DFT results

substrate-free ZrO2 film with a thickness of 8 cation layers, cut parallel to the (101) plane of the polar Pca21 crystal, polarization along c, 2 OH⁻ adsorbed on the positive surface and 2 H⁺ on the negative surface per 37 Å² cell | r2SCAN+rVV10 (remark: not checked against measurements; it may have no barrier to the lower form; only metastable) | average bond length of 3-fold coordinated O at the positive polar surface 2.15 Å | mean Bader charge qB of μ_3-O at the surface on the positive side of the polarization -1.33 e | average cation–OH bond length for 1-fold coordinated OH on the positive polar surface 1.97 Å | average Bader charge qB of OH attached to 1 cation on the positively polarised face -0.68 e | mean metal–OH distance for OH bonded to 2 metal atoms at the positive polar face 2.22 Å | average QTAIM charge of OH with 2 cation neighbors at the surface with positive polarization charge -0.72 e
M-phase (P21/c) Hf0.5Zr0.5O2 (011) film with 8 layers of metal ions and vacuum on both sides, alternating Hf and Zr planes, 4 H2O adsorbed per 38 Å² cell on each surface | r2SCAN+rVV10 (remark: not checked against measurements; some molecules are loosely bound and turn easily; sensitive to the arrangement of H) | average bond length of 3-fold coordinated O at the surface with the higher vacuum level 2.09 Å | average partial charge (Bader) of O with cation coordination number 3 at the higher-vacuum-level termination -1.31 e | average cation–OH bond length for OH coordinated to 1 cation on the higher-vacuum-level face 2.11 Å | average Bader charge q(OH) at sites with 1 nearest-neighbour cation on the face of higher vacuum level -0.69 e | average cation–OH bond length for OH coordinated to 2 cations on the higher-vacuum-level face 2.12 Å | average net Bader charge of OH with 2 cation neighbors at the higher-vacuum-level surface -0.68 e
unsupported c-HfO2(111) film (P-43m, 5 cation layers), adsorbate density 4 H2O/44 Å² on each face | r2SCAN+rVV10 (remark: not checked against measurements; the film left that phase as it relaxed, and what it became depends on the search; some molecules are loosely bound and turn easily; sensitive to the arrangement of H) | average bond length of 3-fold coordinated O at the surface with the higher vacuum level 2.09 Å | average partial charge (Bader) of O with cation coordination number 3 at the higher-vacuum-level termination -1.32 e | average bond length of 4-fold coordinated O at the surface with the higher vacuum level 2.21 Å | average partial charge (Bader) of O with cation coordination number 4 at the higher-vacuum-level termination -1.36 e | average cation–OH bond length for OH coordinated to 1 cation on the higher-vacuum-level face 2.05 Å | average Bader charge q(OH) at sites with 1 nearest-neighbour cation on the face of higher vacuum level -0.67 e